Calculated properties

## reaction cod* → cyclo[CH2CH2CHCHCH2CHCHCH]* + H* on Cu(111), cod: 1,5-cyclooctadiene
RPBE//rev-vdW-DF2 results
E_a,app (from the gas-phase reactant): 1.73 eV

## surface reaction Mo(N(CH₃)₂)4(ads) → Mo(CH₃NCH₂)(N(CH₃)₂)3(ads) + H(ads) on Mo(110) at a preadsorbed Si coverage of 11.4 nm⁻², periodic surface cell of 1.75 square nanometres
optB88-vdW//rev-vdW-DF2 results
remark: the same calculation in rev-vdW-DF2 missed its lab check on clean surfaces' barriers
E_a,app (from the gas-phase reactant): -1.09 eV

## elementary step AlH(CH₃)₂* → AlH(CH₃)* + CH₃* over the Al termination of RuAl(100) in the presence of preadsorbed ruthenium (22.3 atoms/nm²), periodic surface cell of 1.07 square nanometres
optB88-vdW//rev-vdW-DF2 results
remark: the same calculation in rev-vdW-DF2 missed its lab check on clean surfaces' barriers; the barrier may be far too high, as the path may not begin at the reactant's lowest pose; the program warned about an electronic state; the layer is metastable; further bonds break past the saddle
E_a,app (from the gas-phase reactant): -3.69 eV
E_TS(covered) − E_TS(clean), both relative to the gas phase: -2.37 eV

## splitting of adsorbed SiBr₂Cl₂ into adsorbed SiBr₂Cl and one chlorine adatom on the silicon-terminated (210) face of TiSi (axis lengths b < c < a)
RPBE//rev-vdW-DF2 results
remark: only an estimate, as no saddle converged
E_a,app (from the gas-phase reactant): 0.69 eV

## HCOOH* → COOH* + H* on Rh(111) already carrying 3.0 × 10¹⁴ CH₂CHCH₂/cm², periodic surface cell of 1.01 square nanometres
RPBE//rev-vdW-DF2 results
remark: any barrier to entering the layer is left out
E_a,app (from the gas-phase reactant): 0.92 eV

## SiF₃I(ads) → SiF₂I(ads) + F(ads) on hexagonal MoSi₂(10-11) (Si termination)
RPBE//rev-vdW-DF2 results
remark: a lower path, on which other bonds change too, may exist; further bonds break past the saddle
E_a,app (from the gas-phase reactant): 1.59 eV

## AlI₃(ads) → AlI₂(ads) + I(ads) on CoAl(110) with mixed Al/Co termination
rev-vdW-DF2 results
remark: this method missed its lab check; it probably has a faster way to split
E_a,app (from the gas-phase reactant): -3.43 eV

## the reaction Ru(EtCp)2* → Ru(cyclo[C(CHCH3)CHCHCHCH])(EtCp)* + H* on Ru(0001) precovered with 3.8 NH per nm², 1.59 nm² cell
optB88-vdW//rev-vdW-DF2 results
remark: the same calculation in rev-vdW-DF2 missed its lab check on clean surfaces' barriers; any barrier to entering the layer is left out
E_a,app (from the gas-phase reactant): -0.27 eV

## the reaction SiCl3N(C(CH3)(NCH3))(CH3)* → Me-amd* + SiCl3* on Ni/Si-terminated NiSi(111), Me-amd: N,N'-dimethylacetamidinate
rev-vdW-DF2 results
remark: this method missed its lab check; only an estimate, as no saddle converged
E_a,app (from the gas-phase reactant): -0.55 eV

## dissociation of adsorbed SiHI₃ into adsorbed SiHI₂ and an adsorbed I atom on Si-terminated IrSi(011) (axes b < a < c)
r²SCAN+rVV10//rev-vdW-DF2 results
remark: the same calculation in rev-vdW-DF2 missed its lab check; it probably has a faster way to split; a reactant or product has no intact minimum
E_a,app (from the gas-phase reactant): -0.69 eV

## reaction SiH2Cl2* → SiH2Cl* + Cl* on Co/Si-terminated CoSi(100) precovered with 8.5 Cl per nm², periodic surface cell of 1.17 square nanometres
r²SCAN+rVV10//rev-vdW-DF2 results
remark: the same calculation in rev-vdW-DF2 missed its lab check on clean surfaces' barriers; the layer rearranges into a higher form than its reference, and a lower one may exist; the slab's lower magnetic state isn't used
E_a,app (from the gas-phase reactant): 2.20 eV

## the reaction WOBr4* → WBr4* + O* on W(110)
rev-vdW-DF2 results
remark: this method missed its lab check; only an estimate, as no saddle converged; a reactant or product has no intact minimum
E_a,app (from the gas-phase reactant): -5.06 eV

## SiBr₂I₂(a) → SiBr₂I(a) + I(a) on the Si-terminated (111) face of TiSi₂, Strukturbericht C54
RPBE//rev-vdW-DF2 results
E_a,app (from the gas-phase reactant): 0.70 eV

## SiH₃CH₃* dissociation to SiH₂CH₃* + H* on Si-terminated RhSi(011), a MnP-type structure indexed with b < a < c
RPBE//rev-vdW-DF2 results
E_a,app (from the gas-phase reactant): 0.20 eV

## SiClF₃_ads → SiF₃_ads + Cl_ads on silicon-terminated Mo₅Si₃(110)
RPBE//rev-vdW-DF2 results
E_a,app (from the gas-phase reactant): 0.94 eV

## elementary reaction Al(CH₃)₃* → Al(CH₃)₂* + CH₃* on the Al-terminated (001) surface of θ-phase CuAl₂ with chlorine preadsorbed at 8.2 atoms/nm², periodic surface cell of 1.46 square nanometres
RPBE//rev-vdW-DF2 results
remark: the surface itself rearranges; the layer rearranges into a higher form than its reference, and a lower one may exist; any barrier to entering the layer is left out
E_a,app (from the gas-phase reactant): 1.41 eV

## Si₃H₈* ⟶ SiH₃SiH₂SiH₂* + H* at the Ni-terminated (100) facet of δ-phase Ni₂Si (lattice constants b < a < c)
r²SCAN+rVV10//rev-vdW-DF2 results
remark: the same calculation in rev-vdW-DF2 missed its lab check; the barrier may be too low, as DFT didn't follow the whole path; it probably has a faster way to split
E_a,app (from the gas-phase reactant): -3.92 eV

## CH₂NH_ads → CHNH_ads + H_ads on silicon-terminated TaSi₂(10-12)
r²SCAN+rVV10//rev-vdW-DF2 results
remark: the same calculation in rev-vdW-DF2 missed its lab check
E_a,app (from the gas-phase reactant): -1.37 eV

## the reaction SiCl3OC(CH3)(CHC(CH3)(O))* → SiCl2OC(CH3)(CHC(CH3)(O))* + Cl* on Si-terminated NiSi2(111)
rev-vdW-DF2 results
remark: this method missed its lab check
E_a,app (from the gas-phase reactant): -0.72 eV

## the reaction HCN* → CN* + H* on Si/Ti-terminated Ti5Si3(0001)
RPBE//rev-vdW-DF2 results
remark: the program warned about an electronic state
E_a,app (from the gas-phase reactant): -1.43 eV

## reaction Ir(MeCp)(cod)* → Ir(cyclo[CCH2CH2CHCHCH2CH2CH])(MeCp)* + H* on Ir(111) precovered with 0.6 (MeCp) per nm², 1.61 nm² cell, cod: 1,5-cyclooctadiene
optB88-vdW//rev-vdW-DF2 results
remark: the same calculation in rev-vdW-DF2 missed its lab check on clean surfaces' barriers; any barrier to entering the layer is left out
E_a,app (from the gas-phase reactant): -0.49 eV

## Si₃H₈_ads → SiH₃SiH₂SiH₂_ads + H_ads on silicon-terminated CoSi₂(111)
optB88-vdW//rev-vdW-DF2 results
remark: the same calculation in rev-vdW-DF2 missed its lab check; the saddle is mainly another motion than the bond's breaking
E_a,app (from the gas-phase reactant): -0.26 eV

## reaction chd* → cyclo[CH2CHCHCHCHCH]* + H* on Al-terminated Al3Ti(110), chd: 1,3-cyclohexadiene
RPBE//rev-vdW-DF2 results
E_a,app (from the gas-phase reactant): 1.23 eV

## elementary step *Si₂H₆ → 2 *SiH₃ on the Ru/Si-terminated (110) facet of CsCl-structured RuSi
optB88-vdW//rev-vdW-DF2 results
remark: the same calculation in rev-vdW-DF2 missed its lab check; it probably has a faster way to split
E_a,app (from the gas-phase reactant): -1.70 eV